* orthorhombic Cu6AlGe (#25): r²SCAN shear modulus 58 GPa, Young's modulus 154 GPa